Ru_6/β-Si3N4(10-10) with surface NH2 and NH densities of 4.5 and 4.5 nm⁻², respectively, most stable isomer lying flat on the surface / r²SCAN+rVV10 (remark: the flat form isn't level) / smallest Ru-Ru separation within the cluster: 2.22 angstrom / closest contact with a surface H atom: 2.10 angstrom / Σq_Bader over the cluster atoms: 0.11 e / net Hirshfeld spin moment of the cluster: 1.9 μB / cluster–support adhesion energy, E_adh (gas-phase cluster fixed in the adsorbed geometry as reference, positive for binding): 4.54 eV